DFT-r2SCAN predicts that LiSrSbS3 [P21/c] has a calculated direct band gap with SOC of 2.06 eV. DFT-r2SCAN predicts that monoclinic ThB2O5 [#15] has a calculated direct band gap with SOC of 5.42 eV. DFT-r2SCAN predicts that monoclinic GeIrSe [#4] has a calculated direct band gap with SOC of 0.82 eV. r²SCAN+rVV10 predicts that monoclinic PaLaSr2P4 [#10] has a calculated direct band gap with SOC of 0.60 eV.